Computed values

monoclinic HfO2(-111), bare before 0.8 nm⁻² of HBr was added, recoil ejection of H from the surface, primary knock-on atom H, 0.39 Å deeper than the outermost atom, 1 H–O bond to the slab, directed along the normal toward vacuum, 1.31 nm² cell, 0 K
functional: RPBE on r²SCAN geometries
remark: not checked against measurements
frozen-atom removal energy (to take neutral H far away with every atom frozen): 4.86 eV

rearranged form of fluorinated wurtzite ZnO(10-10), with F, recoil ejection of F from the surface, outermost F atom with 2 F-Zn bonds to the surface, recoil along the outward surface normal, 1.34 nm² cell, 0 K
functional: r²SCAN
remark: not checked against measurements
frozen-atom removal energy (to take neutral F far away with every atom frozen): 5.56 eV

single layer of MoS2, modified by S→F substitution at 8.6 per nm², recoil ejection of MoF from the surface, kick along the outward surface normal applied to MoF as a unit, bridging ligands included, 3 Mo-S, 2 Mo-F and 2 F-Mo surface bonds, Mo 1.90 Å beneath the topmost atom, 1.40 nm² supercell, T = 0 K
functional: PBEsol on r²SCAN geometries
remark: not checked against measurements
frozen-atom removal energy (to take neutral MoF far away with every atom frozen): 10.86 eV

pristine Si(100) in the p(2×2) buckled-dimer reconstruction after an uptake of 6.8 H atoms nm⁻², recoil ejection of H from the surface, outermost H atom with 1 H-Si bond to the surface, recoil along the outward surface normal, 1.18 nm² cell, 0 K
functional: r²SCAN+rVV10 on r²SCAN geometries
remark: the same calculation in r2SCAN missed its lab check on differences between elements' cohesive energies
frozen-atom removal energy (to take neutral H far away with every atom frozen): 3.52 eV

initially bare Ge(100), with buckled dimers (p(2×2)), then modified (added HCl: 1.6 per nm²), recoil ejection of H from the surface, kick along the outward normal to the H atom, which has 1 H-Ge bond to the surface and lies 0.51 Å below the highest atom, 1.28 nm² cell at 0 K
functional: RPBE on r²SCAN geometries
remark: the same calculation in r2SCAN missed its lab check on differences between elements' cohesive energies
frozen-atom removal energy (to take neutral H far away with every atom frozen): 2.92 eV

fluorinated α-Al2O3(0001), with 15.3 bridging F per nm², then modified (O replaced by 2 F: 0.7 per nm²), recoil ejection of F from the surface, outermost F atom with 1 F-Al bond to the surface, recoil along the outward surface normal, 1.37 nm² cell, 0 K
functional: r²SCAN+rVV10 on r²SCAN geometries
remark: not checked against measurements
frozen-atom removal energy (to take neutral F far away with every atom frozen): 7.06 eV

initially bare amorphous InGaZnO4, with O replaced by 2 F at 7.7 per nm², recoil ejection of InF from the surface, kick along the outward normal to the group InF as a whole with ligands that it shared with its neighbours, which has 2 In-O, 3 In-F and 1 F-Zn bonds to the surface and whose In lies 1.78 Å below the highest atom, 1.16 nm² cell at 0 K
functional: r²SCAN
remark: not checked against measurements; a learned potential made the glass
frozen-atom removal energy (to take neutral InF far away with every atom frozen): 9.36 eV

initially clean W(110) with 28.3 H atoms added per nm², recoil ejection of WH from the surface, WH kicked as a whole normal to and out of the surface, 10 W-W and 4 W-H bonds to the surface, W lying 1.73 Å below the top atom, 0.85 nm² lateral cell, 0 K
functional: PBEsol on r²SCAN geometries
remark: the same calculation in r2SCAN missed its lab check on differences between elements' cohesive energies
frozen-atom removal energy (to take neutral WH far away with every atom frozen): 11.45 eV

2×1-reconstructed Si0.5Ge0.5(100) with one H on each dimer atom, modified by adding O at 0.8 per nm², recoil ejection of SiO from the surface, collective kick of the SiO unit (shared ligands in) along the surface normal, outward, 3 Si–Ge and 1 O–Si bonds to the surface, Si at −2.83 Å relative to the highest atom, 1.22 nm² cell, 0 K
functional: r²SCAN
remark: not checked against measurements
frozen-atom removal energy (to take neutral SiO far away with every atom frozen): 7.38 eV

initially clean Cu(111) with 18.2 Cl atoms added per nm², recoil ejection of CuCl from the surface, collective kick of the CuCl unit (shared ligands in) along the surface normal, outward, 1 Cu–Cu, 3 Cu–Cl and 2 Cl–Cu bonds to the surface, Cu at −1.75 Å relative to the highest atom, 0.66 nm² cell, 0 K
functional: RPBE on r²SCAN geometries
remark: the same calculation in r2SCAN missed its lab check on differences between elements' cohesive energies
frozen-atom removal energy (to take neutral CuCl far away with every atom frozen): 2.03 eV

GaN(10-10) terminated by one OH per surface Ga atom and one H per surface N atom, recoil ejection of Ga(OH) from the surface, Ga(OH) recoiling as a unit along the outward normal, bound to the surface by 3 Ga–N bonds, its Ga initially 2.15 Å below the uppermost atom, 0.99 nm² supercell at 0 K
functional: HSE06 on r²SCAN geometries
remark: not checked against measurements
frozen-atom removal energy (to take neutral Ga(OH) far away with every atom frozen): 7.49 eV

amorphous SiO2 with 4.1 Si-CH3 per nm², recoil ejection of Si from the surface, Si bonded to 4 O atoms of the slab and 5.60 Å lower than the highest atom, initial velocity along the outward normal, 1.45 nm² supercell, T = 0 K
functional: HSE06 on r²SCAN geometries
remark: not checked against measurements; a learned potential made the glass
frozen-atom removal energy (to take neutral Si far away with every atom frozen): 21.21 eV